{"compound": "SiC", "space_group": "P63mc", "system": "Si-site V at an a-type TED, 4H form, slip vector 1/3⟨11-20⟩ on (1-100), line sense along [0001], best core structure found by energy, defect repeat distance along the line 10.1 Å", "method": "DFT (r2SCAN)", "remark": "this method missed its lab check in Si; an electronic state is unsure; may not be converged with the cell's size; a better reconstructed core would probably bind less", "dislocation binding energy for a Fermi level 0.69 eV above the valence band maximum, positive if attractive [eV]": 2.29, "dislocation binding energy for a Fermi level 1.38 eV above the valence band maximum, positive if attractive [eV]": 2.65}